First-principles data

reaction Ru(C2H5)Cp(CO)2* → RuCp(CO)2* + C2H5* on Ru(0001) precovered with 5.0 O per nm², surface cell area 1.59 nm² by harmonic transition-state theory on rev-vdW-DF2 (remark: this method missed its lab check on clean surfaces' barriers; the barrier may be too high, as the path starts above the reactants' lowest state; may be too fast, as any rise to the separated fragments isn't counted) → decadic logarithm of the forward rate coefficient in s⁻¹ at 200 °C 5.7, decadic logarithm of the forward rate coefficient in s⁻¹ at 300 °C 6.9, decadic logarithm of the forward rate coefficient in s⁻¹ at 400 °C 7.8
the reaction Si3H8* + Cl* → SiH3SiH2SiH2* + HCl* on Si/Ti-terminated C54-TiSi2(131) (axes a < b < c) by harmonic transition-state theory on RPBE//rev-vdW-DF2 (remark: close to its periodic image, so may depend on the cell's size; a reactant or product has no intact minimum) → log10 of the forward reaction rate per site in s⁻¹ at unit coverages and 200 °C -10.1, log10 of the forward reaction rate per site in s⁻¹ at unit coverages and 300 °C -6.0, log10 of the forward reaction rate per site in s⁻¹ at unit coverages and 400 °C -3.2
formation of RhCl(CO)* and CO* from RhCl(CO)2* on rhodium (211) precovered with CH3 at an areal density of 7.5 × 10¹⁴ cm⁻², surface cell area 1.07 nm² by harmonic transition-state theory on RPBE//rev-vdW-DF2 (remark: the layer rearranges into a higher form than its reference, and a lower one may exist; may be too fast, as any rise to the separated fragments isn't counted; the reactant is unbound in this method, so this means little) → decadic logarithm of the forward rate coefficient in s⁻¹ at 200 °C 7.9, decadic logarithm of the forward rate coefficient in s⁻¹ at 300 °C 8.8, decadic logarithm of the forward rate coefficient in s⁻¹ at 400 °C 9.4
reaction Al(dmap)(CH3)2* → Al(dmap)(CH3)* + CH3* on Al-terminated NiAl(100), dmap: 1-dimethylamino-2-propoxide by harmonic transition-state theory on RPBE//rev-vdW-DF2 (remark: no saddle, as the path falls straight to the products) → decadic logarithm of the forward rate coefficient in s⁻¹ at 200 °C 13.0, decadic logarithm of the forward rate coefficient in s⁻¹ at 300 °C 12.9, decadic logarithm of the forward rate coefficient in s⁻¹ at 400 °C 12.9, log10 kb (s⁻¹ per site, unit coverages) at 300 °C 4.6, log10 of the reaction probability per gas-surface collision at 300 °C -2.1
reaction Ir(C2H4)2(acac)* → Ir(CH3C(O)CC(CH3)O)(C2H4)2* + H* on Ir(211) precovered with 6.6 CH3 per nm², 1.82 nm² cell, acac: acetylacetonate by harmonic transition-state theory on r²SCAN+rVV10//rev-vdW-DF2 (remark: the same calculation in rev-vdW-DF2 missed its lab check on clean surfaces' barriers; the barrier may be far too high, as the path may not begin at the reactant's lowest pose; DFT didn't follow the whole path; may be too fast, as any rise to the separated fragments isn't counted) → decadic logarithm of the forward rate coefficient in s⁻¹ at 200 °C 0.6, decadic logarithm of the forward rate coefficient in s⁻¹ at 300 °C 2.6, decadic logarithm of the forward rate coefficient in s⁻¹ at 400 °C 4.0, log10 of the unblocked reaction probability per gas-surface encounter at 300 °C (no blocking by the layer) -8.5
Si3H8* → SiH3SiH2* + SiH3* step on Si-terminated NiSi2(111) already holding 1.7 PF3* per nm², surface cell area 1.15 nm² by harmonic transition-state theory on rev-vdW-DF2 (remark: this method missed its lab check on clean surfaces' barriers; only an estimate, as no saddle converged) → decadic logarithm of the forward rate coefficient in s⁻¹ at 200 °C 3.4, decadic logarithm of the forward rate coefficient in s⁻¹ at 300 °C 4.9, decadic logarithm of the forward rate coefficient in s⁻¹ at 400 °C 5.9
Al(CH3)2Cl* → Al(CH3)2* + Cl* on F-precovered, Al-terminated Al3Ta(110) (15.1 F/nm²), surface cell area 1.4 nm² by harmonic transition-state theory on r²SCAN+rVV10//rev-vdW-DF2 (remark: the same calculation in rev-vdW-DF2 missed its lab check on clean surfaces' barriers; the surface itself rearranges; the layer rearranges into a lower form than its reference; the layer has a lower arrangement that the search missed; counts from the reactant's rearranged layer; the search may have missed a lower arrangement of the layer; may include a further rebuilding of the surface; may be too fast, as any rise to the separated fragments isn't counted) → decadic logarithm of the forward rate coefficient in s⁻¹ at 200 °C 12.1, decadic logarithm of the forward rate coefficient in s⁻¹ at 300 °C 12.2, decadic logarithm of the forward rate coefficient in s⁻¹ at 400 °C 12.3
WF6* → WF5* + F* on H-precovered, Si-terminated tetragonal WSi2(112) (7.2 H/nm²), surface cell area 1.24 nm² by harmonic transition-state theory on optB88-vdW//rev-vdW-DF2 (remark: the same calculation in rev-vdW-DF2 missed its lab check on clean surfaces' barriers; the layer rearranges into a higher form than its reference, and a lower one may exist; only an estimate, as no saddle converged; may be too fast, as any rise to the separated fragments isn't counted) → decadic logarithm of the forward rate coefficient in s⁻¹ at 200 °C 7.4, decadic logarithm of the forward rate coefficient in s⁻¹ at 300 °C 8.2, decadic logarithm of the forward rate coefficient in s⁻¹ at 400 °C 8.8
SiH2I2* → SiH2I* + I* on Cl-precovered, Si-terminated tetragonal MoSi2(112) (8.1 Cl/nm²), surface cell area 1.24 nm² by harmonic transition-state theory on rev-vdW-DF2 (remark: this method missed its lab check on clean surfaces' barriers; the surface itself rearranges; the layer has a lower arrangement that the search missed; the layer rearranges into a higher form than its reference, and a lower one may exist; may include a further rebuilding of the surface; the barrier may be too low, as DFT didn't follow the whole path) → decadic logarithm of the forward rate coefficient in s⁻¹ at 200 °C -10.7, decadic logarithm of the forward rate coefficient in s⁻¹ at 300 °C -6.6, decadic logarithm of the forward rate coefficient in s⁻¹ at 400 °C -3.7
the reaction HCO* → CH* + O* on Al/Ru-terminated RuAl(110) by harmonic transition-state theory on RPBE//rev-vdW-DF2 → decadic logarithm of the forward rate coefficient in s⁻¹ at 200 °C 7.2, decadic logarithm of the forward rate coefficient in s⁻¹ at 300 °C 8.2, decadic logarithm of the forward rate coefficient in s⁻¹ at 400 °C 9.0, log10 kb (s⁻¹ per site, unit coverages) at 300 °C 1.3
the reaction Cu(Me-amd)* → Cu(CH3NC(CH3)NCH2)* + H* on Al-terminated θ-CuAl2(001) precovered with 21.9 Cu per nm², 1.46 nm² cell, Me-amd: N,N'-dimethylacetamidinate by harmonic transition-state theory on rev-vdW-DF2 (remark: this method missed its lab check on clean surfaces' barriers; the surface itself rearranges; the layer rearranges into a lower form than its reference; an adsorbed state may be short-lived; the layer has a lower arrangement that the search missed; counts from the reactant's rearranged layer; the top may be too high, as its layer is in a higher form than the reactant's; the layer is metastable; may be too fast, as any rise to the separated fragments isn't counted) → decadic logarithm of the forward rate coefficient in s⁻¹ at 200 °C -0.9, decadic logarithm of the forward rate coefficient in s⁻¹ at 300 °C 1.4, decadic logarithm of the forward rate coefficient in s⁻¹ at 400 °C 3.1
reaction MoO2(acac)2* → MoO(acac)2* + O* on Mo(321), acac: acetylacetonate by harmonic transition-state theory on rev-vdW-DF2 (remark: this method missed its lab check on barriers; the barrier may be far too high, as the path may not begin at the reactant's lowest pose) → decadic logarithm of the forward rate coefficient in s⁻¹ at 200 °C 5.7, decadic logarithm of the forward rate coefficient in s⁻¹ at 300 °C 7.1, decadic logarithm of the forward rate coefficient in s⁻¹ at 400 °C 8.1, log10 kb (s⁻¹ per site, unit coverages) at 300 °C -4.2
SiH4* → SiH3* + H* on Cl-precovered, Si-terminated CoSi2(111) (9.9 Cl/nm²), surface cell area 1.12 nm² by harmonic transition-state theory on optB88-vdW//rev-vdW-DF2 (remark: the same calculation in rev-vdW-DF2 missed its lab check on clean surfaces' barriers; the surface itself rearranges; the layer has a lower arrangement that the search missed; the layer rearranges into a higher form than its reference, and a lower one may exist; may include a further rebuilding of the surface) → decadic logarithm of the forward rate coefficient in s⁻¹ at 200 °C -1.9, decadic logarithm of the forward rate coefficient in s⁻¹ at 300 °C 0.2, decadic logarithm of the forward rate coefficient in s⁻¹ at 400 °C 1.7
reaction TiCpCl3* → Ti(cyclo[CCHCHCHCH])Cl3* + H* on Al-terminated γ-TiAl(110) precovered with 7.3 Cl per nm², surface cell area 1.37 nm² by harmonic transition-state theory on r²SCAN+rVV10//rev-vdW-DF2 (remark: the same calculation in rev-vdW-DF2 missed its lab check on clean surfaces' barriers; the surface itself rearranges; the energy of spin polarization is rev-vdW-DF2's; the layer rearranges into a lower form than its reference; counts from the reactant's rearranged layer; the top may be too high, as its layer is in a higher form than the reactant's; the search may have missed a lower arrangement of the layer; may include a further rebuilding of the surface; the layer is metastable; the slab's lower magnetic state isn't used; may be too fast, as any rise to the separated fragments isn't counted) → decadic logarithm of the forward rate coefficient in s⁻¹ at 200 °C 0.3, decadic logarithm of the forward rate coefficient in s⁻¹ at 300 °C 2.4, decadic logarithm of the forward rate coefficient in s⁻¹ at 400 °C 3.9
the reaction H2* + Cl* → HCl* + H* on Hf/N-terminated HfN(100) by harmonic transition-state theory on rev-vdW-DF2 (remark: this method missed its lab check on barriers; freeing the products takes more than this barrier; the path's real top is probably higher; probably too high; only an estimate, as no saddle converged; a reactant or product has no intact minimum) → log10 of the forward reaction rate per site in s⁻¹ at unit coverages and 200 °C -6.8, log10 of the forward reaction rate per site in s⁻¹ at unit coverages and 300 °C -3.4, log10 of the forward reaction rate per site in s⁻¹ at unit coverages and 400 °C -1.0
Ni–CH2CHCH2 bond cleavage in adsorbed Ni(CH2CHCH2), giving Ni* + CH2CHCH2*, on Ni(111) by harmonic transition-state theory on RPBE//rev-vdW-DF2 → decadic logarithm of the forward rate coefficient in s⁻¹ at 200 °C 2.7, decadic logarithm of the forward rate coefficient in s⁻¹ at 300 °C 4.3, decadic logarithm of the forward rate coefficient in s⁻¹ at 400 °C 5.4, log10 kb (s⁻¹ per site, unit coverages) at 300 °C 10.9